First-principles data

glassy InGaZnO4, O atom (bonded to 2 In and 1 Zn; 3.27 Å from the defect) at interstitial H (charge +1; as a hydroxyl; nearest metals Ga at 2.5 Å, In at 2.6 Å, In at 2.7 Å, In at 2.9 Å and Ga at 2.9 Å)
functional: LAK on r²SCAN geometries
remark: such values missed their lab check; a learned potential made the glass; includes a lasting rearrangement of the glass
¹⁷O NMR quadrupolar coupling parameter C_Q: 5.04 MHz